According to r²SCAN with HSE06's shift, glassy Hf0.45Y0.31La0.24O1.725 (remark: a learned potential made the glass) has a calculated Tauc gap of 5.40 eV and a refractive index at 633 nm of 2.064.
At the DFT (r2SCAN) level, glassy HfAlZrSiOxNy (Hf:Al:Zr:Si = 36:29:23:12, O:N = 89:11) (remark: a learned potential made the glass) shows a static dielectric constant of 15.3.
According to r²SCAN with HSE06's shift, glassy As18Ge16Se55Te11 (remark: a learned potential made the glass; this method failed a lab check: Tauc gap, between like materials) has a calculated Tauc gap of 1.44 eV.
According to r²SCAN with HSE06's shift, glassy Si0.62Na0.23La0.15O1.58 (remark: a learned potential made the glass) has a refractive index at 633 nm of 1.579.